Calculated properties

Formula	Symmetry	Case	Theory	Remark	Result
OH-terminated SiO2(101) (α-cristobalite, single silanols, 4.9 OH nm⁻²)	-	etch step (*O)2(*S)SiF + HF(g) → (*O)2SiF2 + *SH (HF breaking the Si-S back bond; S in place of one of the site's O neighbours), computational cell spanning 1.63 nm² in the surface plane	HSE06-D3(BJ)//r²SCAN+rVV10 with a CCSD(T) cluster correction	r2SCAN+rVV10 missed its lab check on barriers; a higher saddle may lie on the way	E_act (adsorbed reactants → TS) 1.94 eV; transition-state energy relative to the separated reactants 1.25 eV; activation energy of the reverse reaction 1.37 eV
clean amorphous InGaZnO4	-	Al atom (in CH3Al; bonded to C, and to 2 O of the surface) of the adsorbed product of the step AlMe2* → AlMe* + Me* (earlier: AlMe3 monomer dissociates at its bond to Me), adsorption density 0.86 nm⁻²	PBEsol ΔSCF on r²SCAN+rVV10 geometries	its lab check passed, but had no case like this; one small patch, and a learned potential made the glass; its calibration, in a metal, may not carry over; the product may have lower forms	Al 2p3/2 XPS peak position on a binding-energy scale zeroed at the adsorbate-free surface's vacuum level and calibrated with one measured line 79.40 eV
free-standing (111) slab of monoclinic (P21/c) HfO2 with 5 cation layers	-	biaxial strain ε = -1.5%, bare surfaces	PBEsol on r²SCAN+rVV10 geometries	not checked against measurements	specific surface energy (mean of both faces, relative to the equally strained crystal) 1.3 J/m^2; total energy referenced to the zero-strain bulk monoclinic phase (space group P21/c) 414.5 meV per cation; parent-crystal energy at the film's strain, referenced to the bulk monoclinic P21/c phase at zero strain 19.8 meV per cation; abs. face-to-face vacuum-level offset 0.00 eV
Ru (ruthenium)	P63/mmc	calcium on the ruthenium sublattice at the γus configuration for (10-10) slip by 1/3[-12-10]	r2SCAN	-	net atomic charge of Ca from Bader analysis, site nearest the fault plane 1.18 e; nearest-neighbor distance of Ca on the site nearest the fault plane 2.571 Å; QTAIM charge of Ca at a site remote from the fault 1.14 e; dNN(Ca) far from the fault 2.737 Å; relaxation volume far from the fault 8.1 Å3
Mg segregated at the Σ5 (310)[001] symmetric tilt grain boundary in bcc Mo	-	Γ = 1/0.78 atoms/nm²	r2SCAN	not checked against measurements	surface segregation energy from a substitutional site in bulk Mo, solute at its most stable site on either fracture surface (negative if bound) -2.14 eV
Si(111)-H surface	-	reaction Si2H6(g) + H* → SiH3* + SiH4(g) (exchange with a surface group; the molecule's Si atom gives one of its own H atoms to the leaving group, and takes the surface's) at a surface Si atom, cell cross-section 1.15 nm² parallel to the surface	r²SCAN+rVV10	-	TS distance between the two Si atoms that become bonded 3.51 Å; distance between Si and H at the transition state, the shorter of two bonds the reaction forms 1.61 Å; TS bond distance Si-H, longer of the two bonds formed in the reaction 2.13 Å; d(Si–Si) at the TS (bond cleaved) 2.76 Å; transition-state interatomic distance of the Si–H bond broken in the reaction, smaller of two values 1.52 Å; TS bond length of the longer of the two Si–H bonds that are cleaved 1.68 Å
otherwise H-terminated 4H-SiC(0001) with bilayer steps	-	reaction SiH3CH3(g) → SiH2CH3* + H* (dissociative adsorption; SiH2CH3 goes to the C atom and H to the Si atom) at an atom of a step's edge and a top atom bonded to it (bare C and bare Si), cell cross-section 2.62 nm² parallel to the surface	ωB97M-V//r²SCAN+rVV10	not checked against measurements	reactant adsorption energy (negative if bound) -0.69 eV; E(product) − E(separated reactants) -2.81 eV
pristine TiN(100)	-	reaction Mo(PhEt)2 → C16H19Mo* + H* (by C-H scission, on the surface's metal atoms; Mo(PhEt)2 = bis(ethylbenzene)molybdenum) at a full inhibitor layer of trimethoxy(propyl)silane (bound by Si(nPr)(OMe)3 → SiC5H13O2* + CH3O*; 1.7 per nm²), in-plane cell area 1.78 nm², pressure of the gas 10 Pa	transition-state theory on r²SCAN+rVV10	not checked against measurements; an unconfirmed saddle; assumes that the H is carried off; with estimated vibrations	log10 of net reaction events per site per second at 150 °C, disregarding competing reactions -19.4; log10 of net reaction events per site per second at 250 °C, disregarding competing reactions -16.0; log10 of net reaction events per site per second at 350 °C, disregarding competing reactions -13.7
gas-phase dissociative electron attachment e⁻ + SnMe2(SiH3) → SnMe2 + SiH3⁻	-	-	PBE0-D3(BJ)//ωB97X-D3(BJ)	not checked against measurements	reaction threshold energy from thermochemistry at 0 K 0.38 eV
Ir	Fm-3m	Te on Ir's site at the intrinsic stacking fault on (111)	r2SCAN	this method missed its lab check	Δγ per 1% of sites (dilute random solution estimate) -19.6 mJ/m²
bare Co(0001)	-	reaction Mo(C6H6)2 → C12H11Mo* + H* (by C-H scission), 0.84 nm² cell, gas at 10 Pa	transition-state theory on optB88-vdW//r²SCAN+rVV10	r2SCAN+rVV10 missed its lab check on sticking probabilities; a higher saddle may lie on the way; a structure isn't fully relaxed; assumes that the H is carried off; crowded by its periodic images; the adsorbed molecule has a nearly broken bond	log10 of net reaction events per site per second at 150 °C, disregarding competing reactions 2.2; log10 of net reaction events per site per second at 250 °C, disregarding competing reactions 3.9; log10 of net reaction events per site per second at 350 °C, disregarding competing reactions 4.1; log10 of net reaction events per site per second at 450 °C, disregarding competing reactions 4.1